DFT results

crystal & space group & functional & effective density of states at the valence band edge at 300 K [cm^-3] & splitting between the top valence band and the next same-spin band [eV] & depth of the opposite-spin valence-band top below the VBM [eV] \\
\hline
manganese(II) metaphosphate (MnP2O6) & C2/c & r2SCAN+U & 8.7e+20 & 0.05 & 0.06 \\
LuCuB5O10 & Ibam & DFT-r2SCAN & 2.4e+20 & 0.04 & 0.23 \\
cobalt(II) hydrogencyanamide (CoC2N4H2) & Pnnm & DFT-r2SCAN & 1.3e+20 & 0.04 & 0.27 \\
niobium vanadium oxide NbVO4 & P21/c & r2SCAN+U & 1.3e+21 & 0.00 & 2.06 \\